Within r2SCAN meta-GGA, InAl3As3P (space group P3m1) is found to have a theoretical density of 3.978 g/cm^3, a ⟨dNN⟩ of 2.452 Å, a lattice constant a of 4.040 Å, a c of 13.33 Å and a mean bond length between the P site and its 4 nearest neighbours of 2.426 Å.
Within GGA-PBEsol, NiPt2Te6 (space group R-3, No. 148) is found to have a theoretical density of 9.544 g/cm^3, a ⟨dNN⟩ of 2.607 Å, a lattice constant a of 6.884 Å, a c of 15.45 Å, an average distance d_avg from Pt to the 6 nearest atoms of 2.688 Å and an average distance d_avg from Ni to the 6 nearest atoms of 2.585 Å.
CsH5K2Na2 (space group C2/m, No. 12) was studied in r2SCAN meta-GGA, where its theoretical density equals 1.988 g/cm^3, its ⟨dNN⟩ equals 2.570 Å, its lattice constant a equals 12.82 Å, its b-axis lattice constant equals 3.713 Å, its c equals 10.16 Å and its angle between the a and c axes of the conventional cell equals 115.2 deg.
Within r2SCAN meta-GGA, BiIn2P (space group I-42d, No. 122) is found to have a theoretical density of 6.203 g/cm^3, a ⟨dNN⟩ of 2.664 Å, a lattice constant a of 6.343 Å, a c of 12.50 Å and an average distance d_avg from P to the 4 nearest atoms of 2.586 Å.
Au2Al2SeS3 (space group P1) was studied in r2SCAN meta-GGA, where its theoretical density equals 6.557 g/cm^3, its ⟨dNN⟩ equals 2.354 Å, its lattice constant a equals 3.614 Å, its b-axis lattice constant equals 6.230 Å, its c equals 7.506 Å and its average distance d_avg from S to the 4 nearest atoms equals 2.407 Å.
Within r2SCAN meta-GGA, Ca2In4NiPd (space group Amm2, No. 38) is found to have a theoretical density of 6.636 g/cm^3, a ⟨dNN⟩ of 2.757 Å, a lattice constant a of 7.706 Å, a b-axis lattice constant of 4.382 Å, a c of 10.44 Å and a mean bond length between the Pd site and its 9 nearest neighbours of 2.888 Å.
Within HSE06 hybrid DFT, O4WZn (space group I41/a, No. 88) is found to have a theoretical density of 7.415 g/cm^3, a ⟨dNN⟩ of 1.827 Å, a lattice constant a of 4.787 Å, a c of 12.24 Å and a mean bond length between the Zn site and its 8 nearest neighbours of 2.371 Å. Measurements on O4WZn (wolframite, P2/c) find a density of 7.872 g/cm³ (298 K, X-ray diffraction).
Within GGA-PBEsol, Ba2Sr2As2O (space group I4/mmm) is found to have a theoretical density of 5.073 g/cm^3, a ⟨dNN⟩ of 2.820 Å, a lattice constant a of 4.876 Å, a c of 16.96 Å and a mean bond length between the Sr site and its 2 nearest neighbours of 2.438 Å.
Within r2SCAN meta-GGA, ordered Mo0.5W0.5Al2 (space group Cmmm, No. 65) is found to have a theoretical density of 7.067 g/cm^3, a ⟨dNN⟩ of 2.676 Å, a lattice constant a of 4.555 Å, a b-axis lattice constant of 8.774 Å, a c of 4.558 Å and a mean bond length between the Al site and its 10 nearest neighbours of 2.758 Å.
Within r2SCAN meta-GGA, OP4Pd2S11 (space group P2, No. 3) is found to have a theoretical density of 3.012 g/cm^3, a ⟨dNN⟩ of 1.999 Å, a lattice constant a of 5.139 Å, a b-axis lattice constant of 5.210 Å, a c of 14.55 Å and an angle between the a and c axes of the conventional cell of 93.28 deg.
ordered Rb0.75Na0.25I (space group Cmmm, No. 65) was studied in r2SCAN meta-GGA, where its theoretical density equals 3.517 g/cm^3, its ⟨dNN⟩ equals 3.502 Å, its lattice constant a equals 10.20 Å, its b-axis lattice constant equals 14.37 Å, its c equals 5.071 Å and its mean bond length between the Na site and its 6 nearest neighbours equals 3.424 Å.
Ag4Pd4Ge (space group I4/mmm) was studied in r2SCAN meta-GGA, where its theoretical density equals 10.76 g/cm^3, its ⟨dNN⟩ equals 2.682 Å, its lattice constant a equals 8.198 Å, its c equals 4.269 Å and its mean bond length between the Pd site and its 12 nearest neighbours equals 2.850 Å.
Co6Ga3NbTi2 (space group Immm, No. 71) was studied in r2SCAN meta-GGA, where its theoretical density equals 8.353 g/cm^3, its ⟨dNN⟩ equals 2.515 Å, its lattice constant a equals 4.128 Å, its b-axis lattice constant equals 5.843 Å, its c equals 12.39 Å and its average distance d_avg from Ti to the 8 nearest atoms equals 2.524 Å.
Within r2SCAN meta-GGA, Ag2Au2BaMg4Sr (space group Amm2, No. 38) is found to have a theoretical density of 6.176 g/cm^3, a ⟨dNN⟩ of 2.922 Å, a lattice constant a of 6.292 Å, a b-axis lattice constant of 6.339 Å, a c of 12.56 Å and an average distance d_avg from Ba to the 16 nearest atoms of 3.665 Å.
GaGeLa2Si2 (space group P-6m2, No. 187) was studied in r2SCAN meta-GGA, where its theoretical density equals 5.808 g/cm^3, its ⟨dNN⟩ equals 2.709 Å, its lattice constant a equals 4.231 Å, its c equals 8.784 Å and its mean bond length between the Si site and its 3 nearest neighbours equals 2.443 Å.
GeO3Zn (space group Pmma, No. 51) was studied in r2SCAN+rVV10, where its theoretical density equals 5.379 g/cm^3, its ⟨dNN⟩ equals 1.797 Å, its b-axis lattice constant equals 2.990 Å and its mean bond length between the Zn site and its 4 nearest neighbours equals 1.978 Å.